crystal	system	theory	remark	result
gaseous CH2SiMe3	name: trimethylsilylmethyl radical	PBE0-D3(BJ)//ωB97X-D3(BJ)	this method's mean absolute error is over its lab check's limit	adiabatic electron affinity 0.72 eV
gaseous Co(CO)(NO)(NCMe)	name: (acetonitrile)(carbonyl)(nitrosyl)cobalt	B2GP-PLYP-D3(BJ)//ωB97X-D3(BJ)	not checked against measurements; the ion is at best metastable	adiabatic electron affinity 0.29 eV; anion vertical detachment energy 1.05 eV